r²SCAN predicts that HgBeGeSe4 (I-4) has a μ_p from AMSET at 300 K and 10¹⁹ holes/cm³ of 78 cm² V⁻¹ s⁻¹. AMSET (r2SCAN's bands fitted to HSE06's, with spin-orbit coupling) gives K6MgO4 (P63mc) a μ_p from AMSET at 300 K and 10¹⁹ holes/cm³ of 2 cm² V⁻¹ s⁻¹, a Fröhlich scattering rate for holes in the pristine material at 300 K of 310.7 per ps and a relative contribution of polar optical phonons to hole scattering in the pure crystal at 300 K of 97 %.